Simulation summary

Compound & Space group & Case & Functional & Remark & Formation energy (EF = Eg/2) [eV] \\
\hline
monoclinic ZrO2 & P2_1/c, No. 14 & S_O, 4e site, 3×Zr + 1×O coordination, d_avg = 2.21 Å, optimal growth limit for incorporation, with μ_S − μ_S(elemental) = -1.79 eV and μ_O − μ_O(elemental) = -4.63 eV & r2SCAN with HSE06 band edges & not checked against measurements & 2.08 \\